| compound | theory | remark | nitrogen-silicon distance in the activated complex (bond being broken) [Å] | ν_imag of the transition state (magnitude, slab frozen) [1/cm] | net atomic Bader charges summed over the adsorbate in the transition state [e] | zero-point vibrational energy correction to the forward reaction barrier [eV] |
|---|---|---|---|---|---|---|
| reaction SiI2N(CH3)2* → N(CH3)2* + SiI2* on Mo/Si-terminated tetragonal MoSi2(110) | rev-vdW-DF2 | the barrier may be far too high, as the path may not begin at the reactant's lowest pose | 3.36 | 62 | -0.68 | -0.05 |